Calculated properties

Crystal & System & Theory & Wiberg bond order between the central Mo and the leaving O & Partial charge on the central Mo from IAO population analysis [e] & net atomic charge of the leaving O from IAO population analysis [e] \\
\hline
second transition state in the aqueous cleavage of the Mo-O bond of MoO2(OH)-OMoO2OH (a cluster model of MoO3) by NH2OH (by its O) & 3 further explicit waters, etchant at 1 mol/L, a path on which the metal first binds the new group; at this point: Mo-O breaks & ωB97M-V/SMD//B3LYP-D4 & 0.04 & 1.90 & -0.78 \\
TS3 structure on the Mo–O cleavage pathway of MoO2(OH)-OMoO2OH (a molecular model of MoO3) reacting with H3PO4 in water & 4 further explicit waters, etchant at 1 mol/L, a path on which the metal first binds the new group; at this point: Mo-O breaks & ωB97M-V/SMD//B3LYP-D4 & 0.04 & 1.92 & -0.79 \\